Calculated properties

At the r2SCAN level, Mn8MoZr3 (P1) shows a nearest neighbours (Mn–Mn) of 2.47 Å, a nearest neighbours (Mo–Mn) of 2.83 Å and a nearest neighbours (Zr–Mn) of 2.88 Å.
According to r2SCAN, SrLa2S2F4 (I4/mmm) has a distance to the next valence band of 0.00 eV.
At the r2SCAN level, CuMnTi2 (P4/mmm) shows a resistivity times mean free path along worst axis of 8.25 ×10⁻¹⁶ Ω m² and a spin polarisation of current of 41 %.
According to r2SCAN, LaRbTe4 (P4/nbm) has a r2SCAN gap without the coupling of 0.73 eV.
According to r²SCAN+rVV10 shifted to the HSE06 gap, Ga2BaCl8 (P2/c) has an onset of direct absorption at 1 per μm of 6.05 eV, a computed onset above band gap of 0.14 eV, an onset of direct absorption at 10 per μm of 6.53 eV, a direct absorption at 589 nm of 0.00 per μm and an efficiency of an ideal solar cell 0.5 μm thick by direct absorption of 0.0 %.
According to r2SCAN, Zn2CeBaSi2 (P-3m1) has a mean Bader charge (Ba) of 1.22 e, a mean Bader charge (Ce) of 1.48 e, a mean Bader charge (Zn) of -0.29 e and a mean Bader charge (Si) of -1.07 e.
At the r²SCAN+rVV10 level, Y4GeTe3 (I4/mmm) shows an electrons per atom (filled shells, Y 4d) of 2.1, an electrons per atom (filled shells, Ge 4s) of 1.4, a band centre from the Fermi level (filled shells, Ge 4s) of -8.48 eV, an electrons per atom (filled shells, Ge 4p) of 3.3, a band centre from the Fermi level (filled shells, Ge 4p) of -2.04 eV and an electrons per atom (filled shells, Te 5s) of 1.6.
According to r²SCAN+rVV10, NpPdTlTe3 (P21/m) has a volume of 32 Å³ per atom.
At the r2SCAN level, La4CaN4 (I4/m) shows a magnetisation of 0.064 T and a spin polarisation at Fermi level of -4 %.
At the r²SCAN+U level, Cu3CrO6 (R3) shows a mean Bader charge (Cu) of 1.27 e, a mean Bader charge (Cr) of 2.14 e and a mean Bader charge (O) of -0.99 e.
At the r2SCAN level, Fe6AlSi5 (Immm) shows an electrons per atom (filled shells, Fe 3d) of 7.2, a band centre from the Fermi level (filled shells, Fe 3d) of -2.01 eV, an electrons per atom (filled shells, Al 3p) of 2.2, a band centre from the Fermi level (filled shells, Al 3p) of -5.31 eV, an electrons per atom (filled shells, Si 3p) of 2.8 and a band centre from the Fermi level (filled shells, Si 3p) of -5.47 eV.
According to r²SCAN+U+rVV10, VCs2Br2Cl4 (I4/mmm) has an effective density of valence states at 300 K of 9.5e+19 per cm³, a distance to the next valence band of its spin of 0.03 eV and a distance to the valence top of the other spin of 0.09 eV.
According to r²SCAN+rVV10 shifted to the HSE06 gap, GaGeI3 (Cmcm) has a computed onset above band gap of 0.39 eV, an onset of direct absorption at 10 per μm of 2.70 eV, a direct absorption at 589 nm of 0.00 per μm and an efficiency of an ideal solar cell 0.5 μm thick by direct absorption of 10.5 %.
According to r2SCAN, Au10Cu2Sr (Fmmm) has a permittivity at 633 nm (ε1) of -10 and a permittivity at 633 nm (ε2) of 9.9.
According to r2SCAN, Y2RuGa8 (P4/mmm) has a mean Bader basin volume (Y) of 15.1 Å³, a mean Bader basin volume (Ru) of 19.6 Å³ and a mean Bader basin volume (Ga) of 19.1 Å³.
According to r2SCAN, Hf2Nb2Ru (I4/mmm) has an electrons per atom (filled shells, Hf 5d) of 2.9, a band centre from the Fermi level (filled shells, Hf 5d) of -2.08 eV, an electrons per atom (filled shells, Nb 4d) of 4.3, a band centre from the Fermi level (filled shells, Nb 4d) of -1.56 eV, an electrons per atom (filled shells, Ru 4d) of 7.4 and a band centre from the Fermi level (filled shells, Ru 4d) of -2.50 eV.